V_O in low-density a-InGaZnO4 (5.53 g/cm³), 168-atom model no. 7 | r²SCAN (remark: a learned potential made the glass; not checked against measurements) | long-range migration barrier from the lowest-energy site, charge state +2 1.67 eV